Simulation summary

## near-interface O vacancy with 2 N substituted for 2 O beside it, for amorphous Al2O3 on amorphous SiO2, 1.2 Å into the amorphous Al2O3 from interface 1
DFT-r2SCAN results
remark: one site in one model; one charge is only metastable; the glass itself may hold the carrier; includes a wider rearrangement of the stack; the same calculation in HSE06 missed its lab check
thermodynamic charge-state transition energy (+2/+1) measured from the valence band top of amorphous Al2O3: -0.97 eV